Computed values

crystal & symmetry & method & remark & result \\
\hline
MgSbSe₂I & C2/m & PBEsol & - & polycrystalline transverse sound velocity 1.984 km s⁻¹; elastic Debye temperature θD 218.8 K \\
YMg₂Sr & P4/mmm & PBEsol & without LO-TO splitting & highest phonon wavenumber at q = 0 (without LO–TO splitting) 203 1/cm \\